Simulation summary

## Al (Fm-3m), F-F pair (F off-centre on a vacant Al site), 108-site supercell, 2.28 Å apart, on lattice sites 4.88 Å apart, sharing 2 host neighbours, each F beside 3 Al
RPBE on rescaled r²SCAN geometries results
remark: the same calculation in r2SCAN missed its lab check on indium's pairs in Cu and Ag; takes r2SCAN's k-mesh correction, which is too large for this functional; may include binding to the vacancy beside F; the interaction reaches far, so further shells and periodic images may matter
Eb (positive if bound): 0.343 eV

## O-covered Ir(111) (0.25 ML, fcc sites, 2×2), reacted SiH2Cl2 (split into ClHSi (on Ir and O), OH (with O from the slab, with no bond to the surface) and Cl (on Ir)), coverage 0.98 per nm²
r²SCAN on r²SCAN+rVV10 geometries results
remark: other products may be lower
work function after adsorption: 5.77 eV

## N on O's site in amorphous Ga2O3, at an O site originally bonded to Ga at 1.82 Å, Ga at 1.84 Å, Ga at 1.89 Å
r2SCAN results
remark: a learned potential made the glass; not checked against measurements, and a related check on crystals missed; a single hole may be bound too weakly; one site in one model
(0/+1) charge transition level below the CBM: 0.87 eV
(-1/0) charge transition level below the CBM: 1.11 eV
(0/+1) charge transition level above the VBM: 1.42 eV
(-1/0) charge transition level above the VBM: 1.18 eV

## the gas-phase silylation SiH2Cl2 + SiH2Cl2 → SiHCl2SiHCl2 + H2
transition-state theory with Eckart tunneling on CCSD(T)//ωB97X-D3(BJ) results
remark: not checked against measurements
log₁₀[k∞(100 °C)/(cm³ molec⁻¹ s⁻¹)]: -54.2
log₁₀[k∞(200 °C)/(cm³ molec⁻¹ s⁻¹)]: -45.9
log₁₀[k∞(300 °C)/(cm³ molec⁻¹ s⁻¹)]: -40.4
log₁₀[k∞(400 °C)/(cm³ molec⁻¹ s⁻¹)]: -36.5

## mono-H-terminated Si(111), one H per top-layer Si, etch step (*Si)SiF3 + H2O2(g) → *Si(OH) + SiF3(OH)(g) (H2O2 breaking the last Si-Si back bond; once the site has reacted with 2 HF), 1.15 nm² cell
transition-state theory on r²SCAN+rVV10 results
remark: this method missed its lab check on barriers; a lower path may exist
common logarithm of the reaction frequency per free site in s⁻¹ at 25 °C, gas supplied at 1 Torr: -5.2
common logarithm of the reaction frequency per free site in s⁻¹ at 250 °C, gas supplied at 1 Torr: -2.1
common logarithm of the reaction frequency per free site in s⁻¹ at 600 °C, gas supplied at 1 Torr: -0.3
log10(k/s⁻¹) from the adsorbed state at 25 °C: 0.7
log10(k/s⁻¹) from the adsorbed state at 250 °C: 5.5
log10(k/s⁻¹) from the adsorbed state at 600 °C: 8.0

## a-InGaZnO4 at a low density of 5.53 g/cm³, O atom (neighbours Ga at 1.83 Å (which has 3 O), In at 2.18 Å (5 O), In at 2.19 Å (5 O); 2.8 Å from the defect) at an O vacancy holding one H (charge 0; as H on metal; the missing O was bonded to 1 In and 2 Ga; nearest metals Ga at 1.6 Å, In at 2.1 Å, Ga at 2.4 Å, In at 3.5 Å and Zn at 3.5 Å)
HSE06 on r²SCAN geometries results
remark: a learned potential made the glass; this form is never the stable one in HSE06
s contribution to the local spin moment in the PAW sphere: 0.010 electrons
p spin population ρp inside the atom's PAW sphere: 0.142 electrons

## Al substituting for Ru at the Σ5 (310)[001] symmetric tilt grain boundary in CsCl-type RuAl, 1.18 solute atoms per nm²
RPBE results
remark: not checked against measurements
segregation energy from the same sort of site in bulk RuAl (negative if bound) at the most stable site: -1.11 eV

## lone Co atom on a substrate-free pristine GaSe single layer, where it lands
r²SCAN+rVV10 results
remark: this method missed its lab check
distance from the sheet's mid-plane: 2.98 Å

## gaseous AlHBr2
PBE0-D3(BJ) results
distance from the central Al to the ligand H atom: 1.564 Å
distance from the central Al to the ligand Br atom: 2.237 Å
q_IAO of the central Al: 0.81 e
atoms-in-molecules (AIM) charge of the central Al atom: 2.27 e

## amorphous gallium zinc oxide with an atomic Ga:Zn ratio of 5:1, Ga atom (bonded to 4 O; 3.33 Å from the defect) at interstitial H (charge -1; as H on metal; nearest metals Ga at 1.6 Å, Ga at 2.1 Å, Ga at 3.0 Å, Ga at 3.1 Å and Zn at 3.3 Å)
LAK on r²SCAN geometries results
remark: such values missed their lab check; a learned potential made the glass; usually not the lowest form at this charge; includes a lasting rearrangement of the glass
⁷¹Ga C_Q: -15.3 MHz

## Zn-Nb co-doped wurtzite GaN with 33.3% Zn and 16.7% Nb on the cation sites, stress-free, one quasi-random Ga24Zn16Nb8N48 cell
r²SCAN+rVV10 results
volume/cation: 23.93 Å³
c-to-a ratio: 1.597
mean internal coordinate u: 0.3816

## amorphous InGaZnO_x (In/Ga/Zn molar ratio 4/1/1), In atom (bonded to 6 O; to 5 O without the defect; 3.50 Å from the defect) at an O vacancy holding one H (charge +1; as H on metal; the missing O was bonded to 4 In; nearest metals In at 2.0 Å, In at 2.1 Å, In at 2.2 Å, In at 2.8 Å and In at 3.7 Å)
HSE06 on r²SCAN geometries results
remark: such values missed their lab check, which had only other elements; a learned potential made the glass
¹¹⁵In NQCC (C_Q): -221 MHz

## rhodium monosilicide (P2_13, no. 198), Rh_Si–V_Si defect complex
RPBE results
remark: the same calculation in r2SCAN missed its lab check on diffusion in compounds
E_f,eff (300 °C, stoichiometric composition): 2.74 eV

## amorphous SiO2 with 4.1 OH/nm², Mo(CO)6 adsorbed on a full inhibitor layer of acetic acid (bound by AcOH + OH* → C2H3O2* + H2O; 3.4 per nm²), 1.45 nm² cell
rev-vdW-DF2//r²SCAN+rVV10 results
remark: not checked against measurements; one patch of a glass that a learned potential made; the slab has a lower form
adsorption energy of the intact molecule, negative when bound: -0.55 eV

## vacant O site in amorphous In–Ga–Zn oxide (In:Ga:Zn = 10:1:1), 177-atom sample no. 4
DD-PBE0 + transition-state theory with r²SCAN prefactors results
remark: a learned potential made the glass; not checked against measurements; a lower path may be missing
Arrhenius activation energy of the defect diffusivity (q = +2, 100–400 °C): 1.22 eV
log10 of the frequency factor D0 for diffusion in cm²/s, charge +2, 100–400 °C: -2.0

## bare Cu(111), reaction C6H6N* + NH3 → aniline + NH2* at a full inhibitor layer of aniline (bound by aniline → C6H6N* + ½ H2; 5.4 per nm²), 1.48 nm² cell
r²SCAN+rVV10 results
remark: the reference surface relaxed to a lower form
QTAIM charge of the reacting H atom at the transition state: 0.50 e